At the GGA-PBEsol level, a neutral oxygen vacancy (V_O) (site 1 of 2) in MgC4H4O4 (space group C2, no. 5) (26-atom host supercell, chemical potentials taken from the elemental phases) shows a formation enthalpy of 5.0 eV.
According to GGA-PBE, a neutral silicon vacancy (V_Si) (site 2 of 8) in ordered Si0.5Ge0.4375Sn0.0625 (space group Cm, no. 8) (48-site supercell) has an average outward movement of the atoms coordinating the defect site of -0.388 Å and a maximum host-atom displacement of 0.437 Å.
According to PET-OMat-S (machine-learned potential), a 2D sheet of Hf3S6Se2Sn has an average in-plane Young's modulus of the sheet of 62.67 N/m.
At the GGA-PBE level, the In2N5Sc2Y(010) surface (space group Immm, no. 71) (4.7-Å-thick slab) (remark: doubtful: it includes the strain energy of another functional's geometry) shows a surface energy of 0.8 J/m2.